MnH2P2O7 [C2/c]; HSE06; ε$_∞$: 2.56; RI: 1.60; refractive index anisotropy (Δn): 0.076; normal-incidence reflectivity from ε$_∞$: 0.053; high-frequency polarizability α$_∞$: 10.6 Å³ per formula unit
Mg$_2$PdO$_4$ [Cmmm, orthorhombic]; r²SCAN; vibrational free energy F$_{vib}$ at T = 50 K: 74 meV/atom; vibrational free energy F$_{vib}$ at T = 100 K: 74 meV/atom; vibrational free energy F$_{vib}$ at T = 200 K: 68 meV/atom; vibrational free energy F$_{vib}$ at T = 298 K: 56 meV/atom; vibrational free energy F$_{vib}$ at T = 600 K: -15 meV/atom; vibrational free energy F$_{vib}$ at T = 1000 K: -164 meV/atom
barylite-1O (BaBe$_2$Si$_2$O$_7$), holes; HSE06 + spin-orbit coupling (remark: The holes are so heavy that they may hop rather than move in bands, which the calculation assumes); Seebeck coefficient (1e+18 cm⁻³ doping, 900 K): 866 μV K⁻¹; Seebeck coefficient (1e+19 cm⁻³ doping, 900 K): 668 μV K⁻¹; Seebeck coefficient (1e+20 cm⁻³ doping, 900 K): 470 μV K⁻¹; Seebeck coefficient (1e+21 cm⁻³ doping, 900 K): 272 μV K⁻¹
Na2PtSe2 [Cmc21]; r²SCAN; maximum TSM electromechanical coupling k²: 0.2 %; maximum effective transverse piezoelectric coefficient e$_{31}$,f: 0.10 C/m2; maximum energy harvesting figure of merit: 0.11 GPa
YSc(AsO$_4$)$_2$ [I$\bar{4}$m2, tetragonal]; r²SCAN (remark: signs depend on the cell's orientation); piezoelectric strain coefficient d$_{15}$: 3.7 pC/N; piezoelectric strain coefficient d$_{31}$: 0.0 pC/N
MgMo2O7 [P21/c]; r²SCAN; rms displacement of Mg along the a axis at 298 K: 0.101 angstrom; b-axis RMS displacement of Mg at 298 K: 0.092 angstrom; root-mean-square displacement of magnesium along the c axis at 298 K: 0.100 angstrom; rms displacement of Mo along the a axis at 298 K: 0.083 angstrom; b-axis RMS displacement of Mo at 298 K: 0.101 angstrom; root-mean-square displacement of molybdenum along the c axis at 298 K: 0.111 angstrom
Ba$_4$RhSbO$_8$ [Cmmm, orthorhombic]; r²SCAN + spin-orbit coupling (remark: The undoped crystal's own electrons and holes change the coefficient by 10 μV/K or more up to 10¹⁹ per cm³ at 600 K and up to 10²⁰ at 900 K, and the second set's often at heavier doping and lower temperature too. Those values, of which some even have their sign reversed, hang on the gap, and on giving electrons and holes the same relaxation time. r2SCAN usually makes a gap too narrow. HSE06 gives these bands a gap of 1.84 eV); intrinsic carrier density at 300 K: 8.1e+15 cm⁻³; intrinsic carrier density at 600 K: 2.8e+18 cm⁻³; intrinsic carrier density at 900 K: 2.6e+19 cm⁻³
NaInCr$_2$O$_8$·2H$_2$O [C2/m, monoclinic]; r²SCAN; convex hull distance ΔE$_{hull}$: 0.0 meV/atom; cohesion energy: 4.29 eV/atom; crystal density: 3.30 g/cm^3
CuInSeS [R3m, rhombohedral], T = 300 K; r²SCAN; third- to second-order force ratio F$_3$/F$_2$ in percent at classical thermal displacements: 24; 4ph percentage of the scattering rate of heat-carrying modes: 21; percent of lattice heat conduction due to interband phonon tunneling: 1
KPrSiSe$_4$ [P2$_1$, monoclinic], T = 300 K; r²SCAN+rVV10; third- to second-order force ratio F$_3$/F$_2$ in percent at classical thermal displacements: 19; 4ph percentage of the scattering rate of heat-carrying modes: 10; percent of lattice heat conduction due to interband phonon tunneling: 18
iron oxyfluoride [P4$_2$/m, tetragonal]; r²SCAN+U and HSE06; highest LO frequency of the IR-active modes: 753 cm⁻¹
cubic perovskite strontium ferrate(IV) [Pm$\bar{3}$m, cubic]; r²SCAN; minimum Fe–O interatomic distance: 1.91 angstrom; minimum Sr–O interatomic distance: 2.71 angstrom
Mg3Ta2O8 [C2/c]; r²SCAN; effective LO phonon energy ħω_LO: 78 meV
BaSrHfZrO$_6$ [P2$_1$, monoclinic]; r²SCAN; strongest IR peak position: 200 cm⁻¹; integrated IR intensity (strongest peak): 1663 km/mol; ΣI_IR: 12329 km/mol; highest LO frequency of the IR-active modes: 810 cm⁻¹
Zn3BeO4 [Pmn21]; r²SCAN (remark: signs depend on the cell's orientation); lattice-mediated part of the Pockels coefficient r$_{33}$: -0.84 pm/V; lattice-mediated part of the Pockels coefficient r$_{13}$: 0.68 pm/V; lattice-mediated part of the Pockels coefficient r$_{23}$: 0.59 pm/V; lattice-mediated part of the Pockels coefficient r$_{42}$: 0.43 pm/V; lattice-mediated part of the Pockels coefficient r$_{51}$: 0.37 pm/V
Ca$_4$N$_2$S [Cmcm, orthorhombic]; r²SCAN; rms displacement of Ca along the a axis at 298 K: 0.089 angstrom; b-axis RMS displacement of Ca at 298 K: 0.087 angstrom; root-mean-square displacement of calcium along the c axis at 298 K: 0.087 angstrom; rms displacement of N along the a axis at 298 K: 0.096 angstrom; b-axis RMS displacement of N at 298 K: 0.090 angstrom; root-mean-square displacement of nitrogen along the c axis at 298 K: 0.092 angstrom